PET-OMAD-S (machine-learned potential) gives scheelite-type barium tungstate in I4_1/a a G_H of 24.51 GPa, a VRH Young's modulus of 64.74 GPa, an elastic modulus C11 of 93.76 GPa, an elastic modulus C12 of 56.45 GPa, an elastic modulus C13 of 41.36 GPa and an elastic modulus C33 of 80.93 GPa.

r²SCAN predicts that Ge2N2O in Cmc2_1 ((001) in-plane biaxial strain of +0.8%) has a static relative permittivity of 7.1.

r2SCAN0 gives TiYBr2Cl4 in P1 a calculated band gap E_g of 3.97 eV.

PBEsol+U gives Zn4BeMgTe6 in P3m1 a volume of 27.4 Å^3/atom.

HSE gives VLiRbKTe4 in I-4 a calculated band gap E_g of 1.48 eV.

GGA-PBEsol predicts that Ca2Cu2NAs in P-6m2 has a wavenumber of the lowest-lying optical phonon at the Brillouin zone centre (negative if imaginary) of -166.4 1/cm.

PBE0-1/3+SOC gives Sn2Pb3SeTe4 in I4mm a calculated band gap E_g of 0.85 eV.

r2SCAN+D3(BJ) gives V3TaHf2C4 in C2 an average DOS within approximately ±0.4 eV of the Fermi level of 0.350 states/eV per atom and a formation energy referenced to the Immm phases of HfV2C2 and HfTa2C2 of 21.46 meV/atom.